Simulation summary

With r2SCAN meta-GGA, we obtain for monoclinic CePuO₅ (C2/c) a shortest Pu–O distance of 1.86 angstrom and a shortest Ce–O distance of 2.15 angstrom.
Calculations on orthorhombic CaPd₂Au₅ (Pbam) with r2SCAN meta-GGA yield a shortest Pd–Au distance of 2.84 angstrom, a nearest-neighbour Au–Au distance of 2.89 angstrom and a shortest Ca–Au distance of 2.91 angstrom.